CuZn2Ga [P63/mmc]; DFT-r2SCAN; E_f -0.01 eV per atom
Al2B4N3P3 [C222], +1.5% strain applied along the [100] axis; PET-OMat-S (machine-learned potential); ΔE vs. the undeformed cell 2.252 meV/atom; tension-positive uniaxial stress 4.694 GPa
ZrTiPtSe6 [P3m1]; BEEF-vdW; E_f -0.91 eV per atom
LiTaIrAl [F-43m], under 8 GPa pressure; rSCAN; theoretical minimum direct band gap 1.322 eV
W2Si3C5 [P3m1]; DFT-PBEsol; lowest optical phonon frequency at Γ (imaginary shown as negative) 52.18 cm⁻¹
B4N3As [P3m1], (0001) in-plane biaxial strain of +1.2%; DFT-PBEsol; theoretical band gap 0.00 eV
SrAl2S4 [I422], (110) in-plane biaxial strain of +1.6%; r2SCAN+D3(BJ); lowest optical phonon frequency at Γ (imaginary shown as negative) 64.02 cm⁻¹; orientationally averaged electronic relative permittivity εr,∞ 4.257; long-wavelength index of refraction (isotropic average) 2.063
Zn3NCl2I [Pm]; DFT-PBEsol; bulk modulus B0 27 GPa
Nb3Mo2Ru [P4/mmm]; DFT-HSE06 (remark: doubtful: it includes the strain energy of another functional's geometry); E_f -0.28 eV per atom
ScHfRuCo [F-43m]; DFT-PBEsol; E_f -0.55 eV per atom
Mg2PbGeAs4 [I-4]; DFT-r2SCAN; theoretical band gap 0.67 eV
La2HfZrN2O4 [C2]; MACE-MPA-0+D3(BJ) (machine-learned potential); E_f -3.01 eV per atom